MgZr3O in Cmcm by r²SCAN -> ΔEf -1.13 eV per atom
ZrMnSi in Pnma, #62 by r²SCAN -> ΔEf -0.77 eV per atom
joséite-A (Bi4TeS2) by r²SCAN+D4 -> V/N 30.6 Å3/atom
SrIn2N2 in R-3m, #166 by r²SCAN -> lattice thermal conductivity along the a axis at 300 K from the Boltzmann transport equation with r2SCAN 16.74 W/m-K, BTE-calculated b-direction phonon thermal conductivity κph at 300 K in r2SCAN 16.74 W/m-K, lattice thermal conductivity along the c axis at 300 K (BTE, r2SCAN) 12.77 W/m-K, phonon mean free path at 50% cumulative lattice thermal conductivity at 300 K (BTE, r2SCAN) 40.5 nm, lattice contribution to the thermal conductivity at 300 K (directional average, single isotope per element, r2SCAN + BTE) 15.51 W/m-K, r2SCAN BTE 4ph share of heat-carrying phonon scattering at T = 300 K 5.6 %
cadmium polonide in F-43m, #216 by HSE06 (remark: without spin-orbit coupling) -> theoretical band gap Eg 0.18 eV
B2 YIn in Pm-3m by a learned potential, harmonic, on a structure that the potential relaxed and DFT didn't -> lowest Γ-point optical phonon frequency from a machine-learned potential (negative if imaginary) 136 cm⁻¹, ML-potential frequency of the top Gamma-point phonon excluding the LO shift 136 cm⁻¹, lowest cell-doubling zone-boundary phonon frequency (MLIP, imaginary modes shown as negative) 38 cm⁻¹, largest imaginary phonon frequency from a machine-learning potential (given as negative, 0 if none) 0 cm⁻¹, phonon ω_max (MLIP) 189 cm⁻¹, first moment of the normalised phonon DOS from a machine-learned potential 111 cm⁻¹
gamma-elemental boron by r²SCAN -> D_calc 2.57 g/cm3, energy relative to competing phases 29 meV per atom, cohesion energy 6.16 eV per atom [expt.: density 2.52 g/cm³ (γ (orthorhombic)); B (rhombohedral, R-3m): cohesive energy 5.81 eV per atom]
C4N6 in Cmce, #64 by r²SCAN+rVV10 -> ΔEf 0.68 eV per atom
Mg5Ta3N8 in R-3m, #166 by r²SCAN -> reflectance contrast between polarisations at 633 nm 1 points
Hf2ZrN in Immm, #71 by r²SCAN -> D_calc 10.86 g/cm3, energy relative to competing phases 67 meV per atom, cohesion energy 6.78 eV per atom, DOS at the Fermi level 0.49 per eV per atom
MgAgIn14 in P4/mmm, #123 by r²SCAN with the coupling to phonons -> Sommerfeld coefficient γ (r2SCAN, SOC-corrected where applicable) 28.03 mJ/(mol K²)
Sc4TeS2 in R-3m, #166 by r²SCAN+rVV10 -> magnetic moment 0.00 μ_B/atom